Calculated properties

Compound; Space group; Method; Result
CaPd2Sn; R-3m; r2SCAN meta-GGA; min. optical phonon freq. at Γ (imag. as negative) 74.83 1/cm
Cs2MgI2Cl2; I4/mmm; r2SCAN+D3(BJ)-ATM; "min. optical phonon freq. at Γ (imag. as negative) 37.84 1/cm; one-third of the trace of the high-frequency dielectric tensor 3.032; long-wavelength index of refraction (isotropic average) 1.741; birefringence Δn (ne − no) 0.013"